{"compound": "molybdenum diselenide", "system": "two-dimensional structure", "method": "HSE06@PBE", "computed bandgap energy [eV]": 2.11}
{"compound": "RhCoFe2N", "space_group": "No. 123", "system": "1 + 1 superlattice", "method": "PBE", "formation energy per atom [eV per atom]": 0.02}
{"compound": "cadmium(II) bromide", "system": "two-dimensional structure, two layers, parallel, Br over a deeper Br", "method": "HSE06", "electron affinity [eV]": 3.78}
{"compound": "SnZrSe4", "space_group": "No. 10", "method": "PBE+D3(BJ)", "atomic volume [Å³/atom]": 25.2}
{"compound": "Nb2TiTaC2", "space_group": "No. 156", "system": "1 + 1 superlattice", "method": "PET-OMat-S (machine-learned potential)", "atomic volume [Å³/atom]": 13.9}
{"compound": "ZrSSe", "space_group": "I212121", "method": "MACE-MPA-0+D3(BJ) (machine-learned potential)", "remark": "doubtful: it relaxed to a cell whose proportions differ from the given one's by over 8%", "formation energy per atom [eV per atom]": -1.11}
{"compound": "BiSbSe2Te", "system": "two-dimensional structure, two layers, turned 180°, Se over Sb", "method": "r2SCAN+D3(BJ)", "computed bandgap energy [eV]": 0.85}
{"compound": "W2Mo2S4Se3Te", "space_group": "No. 6", "system": "1 + 1 superlattice", "method": "PET-OMAD-S+D3(BJ) (machine-learned potential)", "bulk modulus [GPa]": 76}